Formula & Space group & Case & Method & Remark & Result \\
\hline
SnGeSi$_{2}$O$_{8}$ & P3, trigonal & - & GGA-PBE & - & hole eff. mass (directional harmonic avg.) 2.607 mₑ \\
WMo$_{3}$S$_{8}$ & Imm2, orthorhombic & (010) plane strained biaxially by +2.4%, remaining dimensions unchanged & GFN1-xTB (tight binding) & doubtful: it relaxed to a cell whose proportions differ from the given one's by over 8% & hole eff. mass (directional harmonic avg.) 0.902 mₑ; elastic strain energy 12.33 meV per atom; mean in-plane normal stress in the tension-positive convention 4.474 GPa \\
GeSiN$_{2}$O & Cc, monoclinic & (010) in-plane biaxial strain of -1.5% & GGA-PBEsol & doubtful & hole eff. mass (directional harmonic avg.) 2.165 mₑ; elastic strain energy 4.996 meV per atom \\
Pb$_{3}$ZrTi$_{2}$O$_{9}$ & P$\bar{3}$m1, trigonal & - & GGA-PBE & - & hole eff. mass (directional harmonic avg.) 0.516 mₑ; G$_{VRH}$ 74.08 GPa; E$_{VRH}$ 183.7 GPa; elastic stiffness constant C$_{11}$ 236.6 GPa; elastic stiffness constant C$_{12}$ 77.86 GPa \\
Sn$_{4}$Se$_{3}$Te & P4mm, tetragonal & in the Pb$_{4}$Se$_{3}$Te lattice & rev-vdW-DF2 & doubtful: the gap is so narrow that the bands may be inverted & hole eff. mass (directional harmonic avg.) 0.147 mₑ \\
LiNO3 (lithium nitrate) & #160 & - & rVV10 & - & hole eff. mass (directional harmonic avg.) 1.976 mₑ \\
HfZrS$_{4}$ & P2/m, monoclinic & (100) in-plane biaxial strain of -1% & GGA-PBEsol & - & hole eff. mass (directional harmonic avg.) 0.595 mₑ \\
Ga$_{3}$AlO$_{6}$ & Cm, monoclinic & - & GLLB-SC & doubtful & hole eff. mass (directional harmonic avg.) 3.996 mₑ \\